When an atomically thin sheet of ordered Zr0.75Ti0.25S2 (space group No. 166) (3 layers) is calculated with GW (G0W0@r2SCAN), the calculated band gap Eg is 1.74 eV.

When the Hf2Ge(101) surface (space group No. 140) (10.2 Å film) is calculated with r²SCAN, the workfunction is 3.51 eV.

We ran GGA-PBEsol on Ta substituting for Zr in ZrV2Ga4 (space group I4/mmm) (1 in 4) and found that its substitutional energy is 1.53 eV.

We ran GGA-PBEsol on K3CrH6 (space group No. 225) and found that its formation energy from the elements is -0.18 eV per atom.